Calculated properties

a free-standing (001) film of 6 cation layers cut from polar orthorhombic (Pca21) Hf0.5Zr0.5O2, polar axis c, Hf and Zr in alternate planes, 1×2 cell, with 2 × (OH⁻ added on the positive face and H⁺ added on the negative face), doped with 1 Ti for Hf per 53 Å² cell, dopants in the outermost cation layer at the polarization's positive face by r2SCAN on r2SCAN+rVV10 geometries (remark: not checked against measurements) => dissolution energy of rutile TiO₂ with displaced host cations forming monoclinic HfO₂ -0.673 eV per Ti
Ru(EtCp)2 adsorbed on Ru(0001) precovered with 10.1 H per nm², supercell area of 1.59 nm² by rev-vdW-DF2 (remark: this method missed its lab check on clean surfaces; the search may have missed a lower arrangement of the layer) => adsorbate binding energy (negative = attractive) -1.25 eV, adsorption energy difference from the bare surface (positive if weaker) 0.20 eV